We ran HSE06 (partly with r2SCAN force constants) + T-matrix and Boltzmann transport on a Rh-for-Si substitution (Rh_Si) in beta-trisilicon tetranitride (defects of charge +1 at 1×10²⁰ cm⁻³, no scattering by free electrons or holes, mean over crystal directions) (remark: the same calculation in r2SCAN missed its lab check on dopants that give free carriers; the defect's scattering is probably a little low; may not be converged in the phonon mesh; this method makes the pure crystal's conductivity far too high) and found that its defect contribution to the thermal resistivity at 300 K is 11 m K/kW.